DFT (r2SCAN) predicts that Ba-substituted polar orthorhombic Hf0.5Zr0.5O2 with Ba on 6.25% of cation sites and 3.12% of the O sites vacant to compensate it ((111) layer under equibiaxial strain of +2%, one Hf15Zr15Ba2O62 special quasi-random cell, domain-wall-free switching through Pbcm with oxygen displaced across the cation layers) (remark: the same calculation in r2SCAN+rVV10 missed its lab check; the polar phase is strongly distorted; real films switch at far lower fields) has a forward-switching intrinsic Ec, from the steepest gradient of the energy–polarization path of 14.6 MV/cm and a backward-switching intrinsic Ec, from the steepest gradient of the energy–polarization path of 15.4 MV/cm.
r2SCAN+rVV10//rev-vdW-DF2 gives SiHCl2 adsorbed on Co/Si-terminated CoSi(100) precovered with 0.6 iPr-dad per nm² (1.56 nm² cell, iPr-dad: 1,4-diisopropyl-1,4-diazabutadiene) (remark: the same calculation in rev-vdW-DF2 missed its lab check on clean surfaces; the slab's lower magnetic state isn't used; the clean surface's cell may differ in width) an adsorption energy penalty vs. the clean surface (positive = weaker binding) of -0.18 eV.
BEEF-vdW on rev-vdW-DF2 geometries predicts that an ordered monolayer of the carboxylic acid C7HF5O2 (R-COOH → RCOO* + ½ H2, R = pentafluorophenyl) on Ta(110) (clean surface) (molecular coverage 3.26 nm⁻², 2 per periodic cell) (remark: this kind of calculation missed its lab check; such changes were mostly too negative; a carboxylate has bent over, and binds through its carbon too) has a work function shift ΔΦ on coating of 0.13 eV.
PBEsol on HSE06 geometries gives a Pd-for-Hf substitution in m-hafnium dioxide (charge +1, spin 1/2, about C1 symmetry, nucleus: O with 3 Hf at 2.03 to 2.16 Å, 2.94 Å from the atom with the most spin) a ¹⁷O A_iso of -2.71 MHz, an anisotropic part b of the ¹⁷O hyperfine interaction (A∥ = a_iso + 2b) of -8.18 MHz, a CQ(¹⁷O) of -1.14 MHz and a Voronoi atomic spin population ρ of 0.052 electrons.
r2SCAN+rVV10 with HSE06 band edges gives Ti on Sb's site in BiSbTe3 (P2/m) (an ordered alloy, with the pure elements as reservoirs) (remark: an unsure finite-size correction; not checked against measurements) an energy of defect formation with the Fermi level at the gap centre of -1.44 eV and a most stable charge state with the Fermi level at midgap of 1 e.
RPBE ΔSCF on r2SCAN+rVV10 geometries gives a surface Ir atom (bonded to 9 Ir, and to Si of the adsorbate; 0.1 Å above the adsorbate-free surface's top heavy atom) beside intact adsorbed SiBr4 on adsorbate-free Ir (111) facet (adsorbed at a surface density of 0.98 × 10¹⁴ per cm²) (remark: its lab check passed, but had no case like this; at best metastable, as a reacted form is lower) an Ir 4f7/2 core-level binding energy (CLBE, Fermi-level reference, aligned to one measured peak) of 60.50 eV and an Ir 4f7/2 relative binding energy (substrate line set to zero) of -0.31 eV.
hybrid DFT (HSE06) gives La,Ti-codoped polar orthorhombic (Pca2_1) Hf0.5Zr0.5O2 with La on 12.5% and Ti on 6.25% of the cation sites and compensating vacancies on 3.12% of the O sites (unstressed, disorder represented by a single Hf13Zr13La4Ti2O62 quasirandom cell) (remark: not checked against measurements) a mean electronic dielectric constant of 4.49.
HSE06 on r2SCAN geometries predicts that heavily manganese-doped 3C-SiC (F-43m, doping concentration 1.5×10²¹ cm⁻³, 3.12% C-site substitution) (supercell with periodic neutral dopants, lattice constants from r2SCAN for the undoped host, m site, no spin-orbit) (remark: not checked against measurements; another form is close in energy, and other methods may prefer it) has a projection of the CBM state onto Mn of 17 % and a conduction-band-edge spin splitting ΔEc (minority − majority) of 0.015 eV.
LC-ωPBE gives a Ge dangling bond (backed by two Ge and one O) near the interface of HfO2 on Ge(001) (0.4 Å into the Ge from interface 2, the lower (001) face of Ge against HfO2, total charge 0, reaction: Ge• + H2O → Ge-OH + H) (remark: one path at one site in one model; the start was held apart, and is no minimum; the released atom ends up bonded, not free; may include a change elsewhere in the stack; the path dips below its start; not checked against measurements) a reaction energy (negative = exothermic) of 0.32 eV.
DFT (PBEsol) predicts that adsorbed Pt cluster of size n = 4 on Rh(111) (lowest-lying isomer found, unreacted with the support) (remark: the same calculation in r2SCAN+rVV10 missed its lab check; a larger cell may hold a lower, longer shape) has an average adatom–adatom binding energy per atom of the cluster, isolated-adatom reference (positive = attractive) of 0.49 eV, a ΔE for detaching one adatom to infinite separation on the surface of 0.58 eV, an E_f/atom, referenced to the bulk metal of 0.69 eV and a fragmentation energy, N → 2 + 2 atoms, both fragments adsorbed of 1.06 eV.
r2SCAN+rVV10 predicts that a polar Pca2_1 ZrO2(001) slab between the Ti faces of two TiN(111) electrodes shorted together (8 cation planes thick, rock-salt TiN strained to fit the film, abrupt single-domain model, polarization counted from cubic fluorite, with 1/2 N added for each outermost cation at its top interface, polarized toward the top interface, planes counted from the interface that the polarization points away from) (remark: not checked against measurements) has a DOS at the Fermi level in cation layer 1 of 0.25 per eV per cation, a DOS at the Fermi level in cation layer 2 of 0.018 per eV per cation, a DOS at the Fermi level in cation layer 3 of 0.0023 per eV per cation, a DOS at the Fermi level in cation layer 4 of 0.00036 per eV per cation, a DOS at the Fermi level in cation layer 5 of 0.00078 per eV per cation and a DOS at the Fermi level in cation layer 6 of 0.011 per eV per cation.
DD-RSH-CAM predicts that Ge on Se's site in rhombohedral Bi2Se3 (R-3m) (on the 6c site with 3 Bi neighbours at a mean 2.85 Å) (remark: this charge state isn't settled) has a dNN(Ge–Se) at q = +4 of 2.45 Å, a magnitude of the Ge displacement from its lattice site for defect charge +4 of 2.05 Å, a dNN(Ge–Se) at q = +3 of 2.53 Å, a magnitude of the Ge displacement from its lattice site for defect charge +3 of 1.51 Å, a dNN(Ge–Se) at q = 0 of 2.55 Å and a magnitude of the Ge displacement from its lattice site for defect charge 0 of 0.52 Å.
RPBE//rev-vdW-DF2 predicts that I transfer to the surface (SiH2I2* → SiH2I* + I*) on the Si-terminated NiSi2(111) slab with a preadsorbed Cl layer of 7.8 atoms nm⁻² (A = 1.15 nm²) (remark: the barrier may be too high, as the path starts above the reactants' lowest state; the surface itself rearranges; the layer rearranges into a higher form than its reference, and a lower one may exist) has a transition-state energy relative to the gas-phase reactant of 4.37 eV and an ETS(covered) − ETS(clean), both relative to the gas phase of 3.71 eV.
PBE0-D3(BJ) on r2SCAN+rVV10 geometries predicts that the reaction Sn-O + CH3OH → Sn-OCH3 + H-O of one molecule with one Sn-O bond in SnO2 with an amorphous structure (breaking one 1.93 Å bond, chosen for its low saddle-point energy, between an attacked Sn with 5 O ligands and a leaving O linking 2 Sn at an angle of 141°) (remark: the same calculation in r2SCAN+rVV10 missed its lab check on reaction energies; a learned potential made the glass; other bonds change too; the search is unsure in glasses with a metal; the attacked bond doesn't fully break) has an overall reaction energy from the free gas molecule and guest-free glass to the product (negative if downhill) of 0.45 eV.
RPBE//rev-vdW-DF2 gives the reaction Al(CH3)(Cp)* → Al(CH3)* + (Cp)* on Al/Ru-terminated RuAl(110) (remark: this method puts whole depositions too far uphill; an adsorbate's ring lies on the surface, and has nearly left its metal) a reaction energy with each species adsorbed separately of -0.51 eV.
rev-vdW-DF2 gives SiHI2 adsorbed on Si-terminated PtSi(011) (axes b < a < c) precovered with 3.8 CH3 per nm² (A = 1.58 nm²) (remark: this method missed its lab check on clean surfaces) an energy of formation from HI(g), SiH4(g) and H2(g) of -2.65 eV and an adsorption energy penalty vs. the clean surface (positive = weaker binding) of 0.00 eV.
HISS predicts that extra O atom at an interstitial site near the amorphous Al2O3/amorphous InGaZnO4 interface (on the a-Al2O3 side, 0.9 Å from interface 2, bonds: 2 O at charge +2, 3 Al at charge -2, Fermi level at the valence band maximum of a-InGaZnO4, chemical potential from O2 molecules) (remark: one site in one model; its depth differs with its charge; not checked against measurements) has an E_f (q = +2) of -1.41 eV and an E_f (q = +1) of -0.88 eV.
r2SCAN+rVV10//rev-vdW-DF2 gives Ru(Me-amd)2(CO)2 adsorbed on Ru(0001) precovered with 5.0 H per nm² (1.59 nm² cell, Me-amd: N,N'-dimethylacetamidinate) (remark: the same calculation in rev-vdW-DF2 missed its lab check on clean surfaces; the search may have missed a lower arrangement of the layer) an adsorbate binding energy (negative = attractive) of -5.32 eV and an adsorption energy penalty vs. the clean surface (positive = weaker binding) of 0.20 eV.
ωB97M-V/SMD//B3LYP-D4 with no outer waters predicts that aqueous-phase [Ru(HO2)2(H2O)4]2+ (octahedral, triplet, ligand bound by 2 O, protonated at O ×2; ligand, in any protonation state: peroxide) (remark: a ligand is largely a radical, so the oxidation state is only formal) has an IAO net charge q(Ru) of 1.48 e, an avg. IAO charge on a bound HO2 ligand of -0.18 e, a mean q_IAO per H₂O ligand of 0.22 e, a maximum hydrogen IAO charge of 0.454 e and a spin density condensed to the ruthenium atom of 1.16.
DFT (PBEsol) predicts that Mg on Ag's site at the 1/2⟨110⟩ edge dislocation in Ag (Fm-3m) (Burgers vector 1/2⟨110⟩, line along ⟨112⟩, glide plane (111), one defect per 9.9 Å of line) (remark: the same calculation in r2SCAN missed its lab check) has a binding energy to the dislocation (positive = attractive) of 0.06 eV.
HSE06 on r2SCAN geometries gives an O atom (neighbours Ga at 1.85 Å (which has 4 O), Ga at 1.85 Å (4 O), In at 2.31 Å (5 O); 2.44 Å from the defect) at an O vacancy (charge 0; the missing O was bonded to 2 In and 2 Ga; nearest metals In at 1.9 Å, Ga at 2.1 Å, Ga at 2.2 Å, In at 2.4 Å and Zn at 2.9 Å) in amorphous 2:1:2 indium-gallium-zinc oxide (remark: such values missed their lab check; a learned potential made the glass; it may ionize in a larger cell) a ¹⁷O quadrupolar coupling constant C_Q of 5.53 MHz and a quadrupolar asymmetry of 0.54.
DFT (r2SCAN) predicts that an additional nickel atom in an amorphous Si-rich SiN:H matrix with 13 atomic percent hydrogen (net charge 0, mean of the cells) (remark: not checked against measurements; the glass is a bond-switching model) has a migration barrier over 10 Å from the lowest-energy site of 2.14 eV.
DFT (r2SCAN) predicts that cleavage fracture on (100) planes in indium(III) arsenide (F-43m, no. 216) (interlayer spacing 1.53 Å at the cut, In termination on one face and As on the other) (remark: on a k-mesh that may miss the band edges) has a calculated band-gap energy at an unrelaxed cleavage opening of 1.4 Å of 0.00 eV, a calculated band-gap energy at an unrelaxed cleavage opening of 1.9 Å of 0.00 eV, a calculated band-gap energy at an unrelaxed cleavage opening of 2.6 Å of 0.00 eV and a calculated band-gap energy at an unrelaxed cleavage opening of 3.6 Å of 0.00 eV.
HSE06 on r2SCAN geometries predicts that an O atom (bonded to 2 In and 1 Ga; 2.83 Å from the defect) at an O vacancy (charge 0; the missing O was bonded to 1 In and 2 Ga; nearest metals In at 1.5 Å, Ga at 1.6 Å, Ga at 2.4 Å, Zn at 2.7 Å and In at 3.4 Å) in amorphous In-Ga-Zn oxide (In:Ga:Zn = 3:1:1) (remark: such values missed their lab check; a learned potential made the glass) has a ¹⁷O quadrupolar coupling constant C_Q of 4.58 MHz.